Calculated properties

HISS gives the arsenic-vacancy–oxygen complex near the interface of Al2O3-capped cation-terminated In0.5Ga0.5As(001) (In0.5Ga0.5As side, 2.0 Å from interface 1, i.e. the upper (001) face of In0.5Ga0.5As with cation termination meeting Al2O3) (remark: one site in one model; includes a wider rearrangement of the stack; not checked against measurements) a reaction energy ΔE of passivation by atom exchange with O2 molecules, for a Fermi level in the middle of the In0.5Ga0.5As band gap (ΔE < 0 if exothermic) of -3.14 eV and a passivation reaction energy (negative if exothermic) from H2O, releasing H2 (Fermi level at mid-gap of In0.5Ga0.5As) of -0.38 eV.
HSE06+D3(BJ) predicts that (V_S + O) near the interface of monolayer MoS2 with an overlying amorphous Al2O3 film (z = 1.5 Å into the MoS2 monolayer, with z = 0 at interface 1) (remark: one site in one model; not checked against measurements) has an energy of the passivation reaction with O2 molecules as the atom reservoir, Fermi level at the mid-gap of monolayer MoS2, exothermic < 0 of -4.16 eV and a passivation reaction energy (negative if exothermic) from H2O, releasing H2 (Fermi level at mid-gap of monolayer MoS2) of -1.55 eV.
r2SCAN gives an N vacancy with extra O near the Si3N4/SiO2 interface (a-Si3N4 side of interface 1, d = 0.7 Å) (remark: one site in one model; the defect moves or rebonds away from this site; not checked against measurements) a reaction energy for defect passivation using O2 molecules as source or sink of atoms, Fermi level at the middle of the amorphous Si3N4 band gap (exothermic negative) of -5.29 eV and an E_pass for H2O passivation with H2 evolution, negative if exothermic, EF = midgap of amorphous Si3N4 of -2.81 eV.